Computed values

Q: What does r2SCAN give for intermetallic Mg<sub>4</sub>RhNi [I422] (remark: doubtful)?
A: The average DOS within approximately ±0.2 eV of the Fermi level is 0.463 states/eV per atom.

Q: What does r2SCAN give for Y3BiTe2 [C2/m]?
A: The average DOS within approximately ±0.2 eV of the Fermi level is 0.482 states/eV per atom.

Task: estimate the HSE06 result for the intermetallic SrCa<sub>2</sub>Zn<sub>2</sub>Ga<sub>2</sub>(11-20) surface [R-3m] (d<sub>slab</sub> = 9.0 Å).
Answer: average DOS within approximately ±0.2 eV of the Fermi level 0.278 states/eV per atom

Task: estimate the r²SCAN+SOC result for a (11-20)-oriented surface of YScSe<sub>2</sub> (yttrium scandium selenide) [R3m] (d<sub>slab</sub> = 7.6 Å).
Answer: average DOS within approximately ±0.2 eV of the Fermi level 0.636 states/eV per atom

Q: What does r2SCAN give for the intermetallic VMo(311) surface [Fd-3m] (d<sub>slab</sub> = 11.0 Å)?
A: The average DOS within approximately ±0.2 eV of the Fermi level is 0.869 states/eV per atom.

Task: estimate the r²SCAN+SOC result for the intermetallic BaMgAuAg(11-20) surface [R3m] (d<sub>slab</sub> = 9.5 Å).
Answer: average DOS within approximately ±0.2 eV of the Fermi level 0.505 states/eV per atom

Q: What does HSE06 give for the γ′-trinickel aluminide(311) surface (d<sub>slab</sub> = 6.4 Å)?
A: The average DOS within approximately ±0.2 eV of the Fermi level is 0.266 states/eV per atom, the spin polarization near E<sub>F</sub> is 30.00 % and the largest atomic spin magnetic moment is 0.886 Bohr magnetons.

Q: What does PBEsol give for TiMnSb (titanium manganese antimonide) [P6<sub>3</sub>/mmc]?
A: The average DOS within approximately ±0.2 eV of the Fermi level is 1.134 states/eV per atom, the spin polarization near E<sub>F</sub> is -31.23 % and the largest atomic spin magnetic moment is 2.305 Bohr magnetons.

Task: estimate the PBEsol result for a (100)-oriented surface of Pd<sub>5</sub>In<sub>2</sub>Ge (palladium indium germanide) [Pbam] (d<sub>slab</sub> = 8.4 Å).
Answer: average DOS within approximately ±0.2 eV of the Fermi level 0.393 states/eV per atom

Task: estimate the HSE06 result for a (110)-oriented surface of Mg<sub>4</sub>Rh<sub>5</sub>Ge (magnesium rhodium germanide) [P4/mmm] (d<sub>slab</sub> = 8.6 Å).
Answer: average DOS within approximately ±0.2 eV of the Fermi level 0.455 states/eV per atom

Q: What does PBEsol give for the intermetallic ZrBi(100) surface [P4/nmm] (d<sub>slab</sub> = 11.9 Å)?
A: The average DOS within approximately ±0.2 eV of the Fermi level is 0.672 states/eV per atom.

Q: What does LDA give for the intermetallic Nb<sub>7</sub>Rh<sub>6</sub>(10-11) surface [R-3m] (d<sub>slab</sub> = 4.4 Å)?
A: The average DOS within approximately ±0.2 eV of the Fermi level is 1.459 states/eV per atom.